Calculated properties

| Crystal | Space group | Functional | Result |
|---|---|---|---|
| PmInSnBr₆ | P-31c, no. 163 | r²SCAN+rVV10 | valence-band hole effective mass within the ab plane 0.71 mₑ; hole mass parallel to the c-axis 1.0 mₑ |
| TeSO₄ | Ima2, no. 46 | DFT (r2SCAN) | hole mass parallel to the c-axis 2.5 mₑ; hole effective mass along the a axis 4.9 mₑ; b-axis hole mass m_h,b 7.1 mₑ |
| Ba2InTe4 | P-1 | r²SCAN+rVV10 | effective mass of holes at 5° to the b-axis 1.1 mₑ; hole effective mass m_h* at 3° from [100] 2.2 mₑ; effective mass of holes along c* 14 mₑ |
| RbCa₂Br₅ | Immm, no. 71 | r²SCAN+rVV10 | hole effective mass along the a axis 3.9 mₑ; b-axis hole mass m_h,b 9.1 mₑ; hole mass parallel to the c-axis 9.4 mₑ |
| CsNa₂Y₂(BO₃)(PO₄)₂ | Cmcm, no. 63 | DFT (r2SCAN) | hole mass parallel to the c-axis 1.0 mₑ; hole effective mass along the a axis 16 mₑ; b-axis hole mass m_h,b 26 mₑ |
| LiV3O6(TeO3)2 | P-1 | DFT (r2SCAN) | [101] hole mass 1.0 mₑ; hole mass 25° off [1−1−1] 4.7 mₑ; hole mass 13° off the (010) normal 7.0 mₑ |
| Ba₄Sb₂SiS₁₁ | Cmc2₁, no. 36 | r²SCAN+rVV10 | hole effective mass along the a axis 1.2 mₑ; hole mass parallel to the c-axis 1.7 mₑ; b-axis hole mass m_h,b 6.1 mₑ |
| Co₂FeSnO₆ | R3, no. 146 | r²SCAN+U | valence-band hole effective mass within the ab plane 2.9 mₑ; hole mass parallel to the c-axis 3.5 mₑ |